First-principles data

Q: What does PBEsol give for the neutral Va_Ti defect in C54-TiSi2 (simulation box of 36 atoms)?
A: The average displacement of first-nearest-neighbor atoms away from the defect site is -0.042 Å and the largest atomic shift in the host crystal is 0.129 Å.